First-principles data

PBEsol predicts that Mg<sub>2</sub>Hg<sub>4</sub>Se<sub>3</sub>S<sub>3</sub> in P1 (remark: doubtful: it relaxed to a cell whose proportions differ from the given one's by over 8%) has a formation enthalpy of -0.57 eV/atom.